First-principles data

amorphous InGaZnO4 of low density (5.24 g/cm³), Ga atom (bonded to 5 O at 1.86 to 2.25 Å), defect-free, quenched sample 2 | DFT (r2SCAN) (remark: such values missed their lab check; a learned potential made the glass) | quadrupole coupling C_Q of ⁷¹Ga -10.8 MHz | field-gradient asymmetry η 0.35